DFT results

formula	symmetry	functional	ΔE to next VB (same spin) [eV]
magnesium manganese fluoride (MgMnF5)	P2_1/c, no. 14	r2SCAN+U	0.00
BaAg2CuV2O8	P-1, no. 2	r2SCAN	0.02